- Ir3TiLa2Si4 [P-4m2], neutral vacant Ir site (VIr) (5-fold site), supercell size: 30 atoms: r2SCAN average outward displacement of the defect's nearest neighbors 0.167 angstrom, maximum host-atom displacement 0.256 angstrom
- (110) Ag3Br2Cl2 surface [P-1], film thickness 9.2 Å: r²SCAN+SOC (remark: doubtful: it includes the strain energy of another functional's geometry) surface energy 0.22 J/m^2
- diindium tritelluride (In2Te3) [R-3c], (0001) slab, film thickness 13.3 Å: HSE06 (remark: doubtful) work function Φ 5.88 eV
- Ru2Ca2O7 [Imma], Co replacing Ru (CoRu) (site 1 of 2), 1/8 substitution: r2SCAN near-Fermi-level density of states (DOS, window half-width ≈ 0.4 eV) 0.263 states/eV per atom, spin polarisation of the electronic states near the Fermi level 34.91 %, maximum site-projected spin moment 1.711 Bohr magnetons
- (100) In4Hf3 surface [P4/mbm], film thickness 15.2 Å: PET-OMAD-S (machine-learned potential) surface energy 1.36 J/m^2
- MoSeTe [Imm2], Bi replacing Se (BiSe) (site 2 of 2), 1/8 substitution: r2SCAN (remark: doubtful: the moment doesn't fit the electron count, so bands are partly filled on this k-mesh) net spin magnetization integrated over the cell 0.875 Bohr magnetons, maximum site-projected spin moment 0.178 Bohr magnetons
- Cs2NbSeCl5 [I4mm], (100) surface, 3.6 Å film: HSE06 theoretical smallest direct gap 2.961 eV
- Zn3Ti3N [Fd-3m], S replacing N (SN), 1/4 substitution: MS-B86bl near-Fermi-level density of states (DOS, window half-width ≈ 0.4 eV) 0.672 states/eV per atom
- L12 Ag3Au [Pm-3m]: r²SCAN+SOC theoretical band gap 0.00 eV
- (100) Nb2Te3 surface [C2/m], film thickness 6.2 Å: HSE06 near-Fermi-level density of states (DOS, window half-width ≈ 0.2 eV) 0.311 states/eV per atom
- manganese(II) dicyanamide (MnC4N6) [P42/mnm], P replacing N (PN) (next to 1 C), 1/24 substitution: HSE06 (remark: not the ground state) theoretical widest gap in the density of states around EF 3.709 eV, theoretical electronic gap between occupied and empty levels 3.709 eV, net spin magnetization integrated over the cell 20 Bohr magnetons, maximum site-projected spin moment 4.449 Bohr magnetons
- ZnBeSe2 [Pmn21]: PET-MAD-S 1.6 (machine-learned potential) cell volume per atom 19.8 Å³/atom